Calculated properties

DLPNO-CCSD(T)/CBS//B3LYP-D4 plus ωB97M-V/SMD solvation run on the aqueous reaction SiF3(CH2CH3) + HF → CH3(CH3) + SiF4, undissociated molecules at 1 mol/L in pure water, no explicit solvent (remark: checked against only a few measurements; the continuum hydrates HF too weakly) finished: free energy of reaction ΔG_r (T = 25 °C) = -107.6 kJ/mol
LC-ωPBE-D3(BJ)/SMD//B3LYP-D4 run on the aqueous reaction Si(OH)(CH3)2(OSiH3) + H2O2 → Si(OH)(CH3)2(OOH) + SiH3(OH), undissociated molecules at 1 mol/L in pure water, no explicit solvent (remark: checked against only a few measurements) finished: free energy of reaction ΔG_r (T = 25 °C) = 26.8 kJ/mol
r2SCAN-D4/SMD//B3LYP-D4 run on the aqueous reaction HF + Si(OH)3(OSc(OH)2(H2O)) → Si(OH)4 + ScF(OH)2(H2O), undissociated molecules at 1 mol/L in pure water, no explicit solvent (remark: checked against only a few measurements; the continuum hydrates HF too weakly) finished: free energy of reaction ΔG_r (T = 25 °C) = -49.4 kJ/mol
PBE0-D3(BJ)/SMD//B3LYP-D4 run on H2O + SiH2(OH)(GeH3) reaction yielding SiH(OH)2(GeH3) + H2 in water, un-ionized molecules at 1 M in pure water, without explicit solvation (remark: checked against only a few measurements) finished: free energy of reaction ΔG_r (T = 25 °C) = -72.7 kJ/mol
ωB97M-V/SMD//B3LYP-D4 run on S(O)2(OH)(OOH) + SiF2(OH)(CH2SiH3) reaction yielding H2SO4 + SiF2(OH)(OCH2SiH3) in water, un-ionized molecules at 1 M in pure water, without explicit solvation (remark: checked against only a few measurements) finished: free energy of reaction ΔG_r (T = 25 °C) = -318.2 kJ/mol, reaction electronic energy = -323.3 kJ/mol
ωB97M-V/SMD//B3LYP-D4 run on H2O + Ge(OH)2(GeH3)(OGeH3) reaction yielding GeH3(OH) + Ge(OH)3(GeH3) in water, un-ionized molecules at 1 M in pure water, without explicit solvation (remark: checked against only a few measurements) finished: free energy of reaction ΔG_r (T = 25 °C) = -4.4 kJ/mol, reaction electronic energy = 12.0 kJ/mol
LC-ωPBE-D3(BJ)/SMD//B3LYP-D4 run on aqueous reaction S(O)2(OH)(OOH) + H15FOSi10 (SMILES O[Si]1(F)[SiH]2[SiH2][SiH]3[SiH2][SiH]([SiH2]2)[SiH2][SiH]1[SiH2]3) → H2SO4 + H15FO2Si10 (SMILES O[Si]1(F)O[SiH]2[SiH2][SiH]3[SiH2][SiH]([SiH2]2)[SiH2][SiH]1[SiH2]3), un-ionized molecules at 1 M in pure water, without explicit solvation (remark: checked against only a few measurements) finished: free energy of reaction ΔG_r (T = 25 °C) = -531.5 kJ/mol
PBE0-D3(BJ)/SMD//B3LYP-D4 run on the aqueous reaction H3PO4 + SiH2(OH)(GeH3) → H2O + P(O)(OH)2(OSiH2GeH3), undissociated molecules at 1 mol/L in pure water, no explicit solvent (remark: checked against only a few measurements) finished: free energy of reaction ΔG_r (T = 25 °C) = 4.0 kJ/mol
ωB97M-V/C-PCM//B3LYP-D4 run on HF + SiF3(CH2CH2SiH3) reaction yielding SiH3(CH2CH3) + SiF4 in water, un-ionized molecules at 1 M in pure water, without explicit solvation (remark: checked against only a few measurements) finished: free energy of reaction ΔG_r (T = 25 °C) = -109.4 kJ/mol
DLPNO-CCSD(T)/CBS//B3LYP-D4 plus ωB97M-V/SMD solvation run on the aqueous reaction Br2 + Zn(OH)(SeH)(H2O)2 → ZnBr(OH)(H2O)2 + SeHBr, undissociated molecules at 1 mol/L in pure water, no explicit solvent (remark: checked against only a few measurements) finished: free energy of reaction ΔG_r (T = 25 °C) = -119.8 kJ/mol
LC-ωPBE-D3(BJ)/SMD//B3LYP-D4 run on the aqueous reaction Si(OH)2(CH3)2 + HF → CH4 + SiF(OH)2(CH3), undissociated molecules at 1 mol/L in pure water, no explicit solvent (remark: checked against only a few measurements; the continuum hydrates HF too weakly) finished: free energy of reaction ΔG_r (T = 25 °C) = -138.5 kJ/mol
ωB97M-V/SMD//B3LYP-D4 run on the aqueous reaction HF + SiF(OH)2(GeH3) → SiF2(OH)2 + GeH4, undissociated molecules at 1 mol/L in pure water, no explicit solvent (remark: checked against only a few measurements; the continuum hydrates HF too weakly) finished: free energy of reaction ΔG_r (T = 25 °C) = -138.5 kJ/mol, reaction electronic energy = -130.8 kJ/mol
PBE0-D3(BJ)/SMD//B3LYP-D4 run on aqueous reaction C6H16Si4 (SMILES C1[SiH]2C[SiH]3C[SiH]1C[SiH](C2)C3) + HF → C6H17FSi4 (SMILES C[SiH]1C[SiH]2C[SiH](F)C[SiH](C1)C2), un-ionized molecules at 1 M in pure water, without explicit solvation (remark: checked against only a few measurements; the continuum hydrates HF too weakly) finished: free energy of reaction ΔG_r (T = 25 °C) = -89.2 kJ/mol
PBE0-D3(BJ)/SMD//B3LYP-D4 run on S(O)2(OH)(OOH) + SiH2(OH)(GeH3) reaction yielding H2SO4 + SiH2(OH)(OGeH3) in water, un-ionized molecules at 1 M in pure water, without explicit solvation (remark: checked against only a few measurements) finished: free energy of reaction ΔG_r (T = 25 °C) = -461.8 kJ/mol
ωB97M-V/C-PCM//B3LYP-D4 run on Cl2 + SiH2(GeH3)2 reaction yielding SiH2Cl(GeH3) + GeH3Cl in water, un-ionized molecules at 1 M in pure water, without explicit solvation (remark: checked against only a few measurements) finished: free energy of reaction ΔG_r (T = 25 °C) = -320.5 kJ/mol
ωB97M-V/C-PCM//B3LYP-D4 run on the aqueous reaction Si(OH)3(SiH2CH3) + H2O2 → Si(OH)3(OSiH2CH3) + H2O, undissociated molecules at 1 mol/L in pure water, no explicit solvent (remark: checked against only a few measurements) finished: free energy of reaction ΔG_r (T = 25 °C) = -561.1 kJ/mol
ωB97M-V/C-PCM//B3LYP-D4 run on SiHF2(SiH3) + S(O)2(OH)(OOH) reaction yielding SiHF2(OSiH3) + H2SO4 in water, un-ionized molecules at 1 M in pure water, without explicit solvation (remark: checked against only a few measurements) finished: free energy of reaction ΔG_r (T = 25 °C) = -575.9 kJ/mol
r2SCAN-D4/SMD//B3LYP-D4 run on aqueous reaction H3PO4 + Zr(OH)3(OZrF2(OH)) → ZrF2(OH)(OP(O)(OH)2) + Zr(OH)4, un-ionized molecules at 1 M in pure water, without explicit solvation (remark: checked against only a few measurements) finished: free energy of reaction ΔG_r (T = 25 °C) = -6.8 kJ/mol
r2SCAN-D4/SMD//B3LYP-D4 run on HF + SiF3(NHSiF3) reaction yielding SiF4 + SiF3(NH2) in water, un-ionized molecules at 1 M in pure water, without explicit solvation (remark: checked against only a few measurements; the continuum hydrates HF too weakly) finished: free energy of reaction ΔG_r (T = 25 °C) = -68.7 kJ/mol
DLPNO-CCSD(T)/CBS//B3LYP-D4 plus ωB97M-V/SMD solvation run on the aqueous reaction H2O + Si(OH)3(CH2SiF3) → Si(OH)3(CH3) + SiF3(OH), undissociated molecules at 1 mol/L in pure water, no explicit solvent (remark: checked against only a few measurements) finished: free energy of reaction ΔG_r (T = 25 °C) = -87.0 kJ/mol
ωB97M-V/SMD//B3LYP-D4 run on aqueous-phase reaction between Si(NH2)3(NHSiF3) and H3PO4 giving SiF3(OP(O)(OH)2) and Si(NH2)4, un-ionized molecules at 1 M in pure water, without explicit solvation (remark: checked against only a few measurements) finished: free energy of reaction ΔG_r (T = 25 °C) = 5.8 kJ/mol, reaction electronic energy = 8.2 kJ/mol
DLPNO-CCSD(T)/CBS//B3LYP-D4 plus ωB97M-V/SMD solvation run on S(O)2(OH)(OOH) + SiH2(OH)(PH2) reaction yielding H2SO4 + SiH2(OH)(OPH2) in water, un-ionized molecules at 1 M in pure water, without explicit solvation (remark: checked against only a few measurements) finished: free energy of reaction ΔG_r (T = 25 °C) = -424.2 kJ/mol
DLPNO-CCSD(T)/CBS//B3LYP-D4 plus ωB97M-V/SMD solvation run on HCl + TiF3(NH2) reaction yielding NH3 + TiF3Cl in water, un-ionized molecules at 1 M in pure water, without explicit solvation (remark: checked against only a few measurements) finished: free energy of reaction ΔG_r (T = 25 °C) = -53.2 kJ/mol
r2SCAN-D4/SMD//B3LYP-D4 run on HF + Ti(OH)3(OSiF3) reaction yielding SiF4 + Ti(OH)4 in water, un-ionized molecules at 1 M in pure water, without explicit solvation (remark: checked against only a few measurements; the continuum hydrates HF too weakly) finished: free energy of reaction ΔG_r (T = 25 °C) = 0.1 kJ/mol